Calculated properties

## Cl-terminated Si(100)-(2×1), one Cl per surface dimer atom, reaction MoO2Cl2 → MoO2Cl2(Cl)* (in which the surface's Si-Cl bond parts, with what it took from the surface in brackets), 1.18 nm² surface unit cell, gas-phase pressure of 10 Pa
transition-state theory on r2SCAN+rVV10 results
remark: this method missed its lab check on sticking probabilities
Arrhenius activation energy at 250 °C, relative to the adsorbed state: 0.43 eV
log₁₀ of the Arrhenius prefactor for the surface reaction starting from the adsorbed state, in s⁻¹, at 250 °C: 10.9
log10 of the forward rate constant from the adsorbed state (s⁻¹) at 250 °C: 6.7
log10 of the back-reaction rate constant in s⁻¹ at 250 °C: 6.5
log10 of the site-normalised forward rate (s⁻¹) at 250 °C, reverse step neglected: -3.4

## bare Ru(0001), 1-hexyne adsorbed, 1.01 nm² cell, gas at 10 Pa
transition-state theory on r2SCAN+rVV10 results
log₁₀ of the equilibrium fractional surface coverage of the undissociated molecule at 250 °C, reactions excluded: 0.0

## amorphous InGaZnO4 cooled from the melt at 270 K/ps, Ga atom (neighbours O at 1.81, 1.87, 1.89 and 1.90 Å; nearest metal Ga at 2.97 Å; 2.11 Å from the defect) at an O vacancy (charge +2; the missing O was bonded to 2 In and 1 Ga; nearest metals Ga at 2.1 Å, In at 2.4 Å, In at 2.8 Å, Ga at 3.5 Å and In at 3.8 Å)
LAK on r2SCAN geometries results
remark: such values missed their lab check; a learned potential made the glass; includes a lasting rearrangement of the glass
nuclear quadrupole coupling constant C_Q of ⁷¹Ga: 36.5 MHz
quadrupole asymmetry parameter η: 0.38

## amorphous SiO2 surface with OH at an areal density of 4.1 nm⁻², C atom (in a molecule with no bond to the surface; bonded to 2 H and 2 C; 1.3 Å below the adsorbate-free surface's top heavy atom) of intact adsorbed BuSH, θ = 0.69 nm⁻²
PBEsol ΔSCF on r2SCAN+rVV10 geometries results
remark: not checked against measurements; one small patch, and a learned potential made the glass; the surface is metastable, as it has a lower form
core-level C 1s binding-energy shift (relative to C bonded to 2 H and 2 C in gaseous BuSH, 1.52 and 1.53 Å from its heavy neighbours): -0.90 eV

## adsorbate-free amorphous HfO2, reaction MoCl5 → MoCl4* + Cl* at a full inhibitor layer of butanethiol (bound by BuSH → C4H9S* + H*; 0.8 per nm²), A = 1.19 nm² per cell
optB88-vdW//r2SCAN+rVV10 results
remark: not checked against measurements; from a constrained structure, not a true saddle; its electronic state is in doubt; one patch of a glass that a learned potential made
transition-state level, with the zero of energy at the separated reactants: -1.89 eV
activation energy from the adsorbed state: 0.66 eV

## β-Si3N4(0001) slab terminated by 6.0 NH2 and 6.0 NH per square nanometer of surface, W atom (in C10H24N3W; bonded to 3 N, and to N of the surface) of the adsorbed product of the step N-H* + W(NtBu)2(NMe2)2 → N-W(NtBu)2(NMe2)* + HNMe2, θ = 0.67 nm⁻²
r2SCAN on r2SCAN+rVV10 geometries results
remark: the product may have lower forms
ground-state Bader charge of W: 2.43 e
Q_Bader of W (final state, incl. core-hole charge): 2.17 e
adsorbate Bader electron gain in the core-hole state (overstates charge transfer): 0.31

## decomposition of surface-bound SiHCl to surface-bound SiH and chlorine adatom on Mo(321)
optB88-vdW//rev-vdW-DF2 results
remark: not checked against measurements
reaction energy E_rxn, non-interacting separate adsorbates: -1.21 eV